According to r2SCAN+rVV10//rev-vdW-DF2, δ-Ni2Si(100) (axes b < a < c), Ni-terminated: cyclo[C(CH2CH3)(SiCl2)CHCHCHCH]* → cyclo[C(CH2CH3)(SiCl)CHCHCHCH]* + Cl* (remark: not checked against measurements) has a reaction energy E_rxn, non-interacting separate adsorbates of -0.04 eV.